Computed values

compound & space group & system & functional & remark & result \\
\hline
ZnAgNaGeO$_4$ & I$\bar{4}$, No. 82 & - & HSE06 & - & calculated band gap 2.45 eV \\
Mg$_4$CaO$_5$ & I4/m, No. 87 & - & r²SCAN & - & hole self-trapping energy 0.45 eV; depth of the self-trapped hole's level 1.89 eV \\
Ag2Hg2In & P-3m1 & - & r²SCAN & - & volume 21.2 Å³ per atom \\
GaHf$_4$C$_2$ & Cmcm, No. 63 & (011)-oriented surface & r²SCAN & - & surface energy 2.32 J/m² \\
V$_2$La$_2$NaKO$_8$ & P4mm, No. 99 & - & SCAN & the magnetic order is undecided & largest atomic moment 0.67 μB; magnetisation 0.00 T \\
barium disulfide (BaS$_2$) & P6$_3$/mmc, No. 194 & - & HSE06+D3 & - & magnetic moment 0.00 μB per atom \\
spinel trihafnium tetranitride & - & (311)-oriented surface & r²SCAN & - & surface energy 2.05 J/m² \\
Mo$_3$Nb$_2$O$_{14}$ & Cm, No. 8 & - & r2SCAN+rVV10 & - & formation energy -2.37 eV per atom \\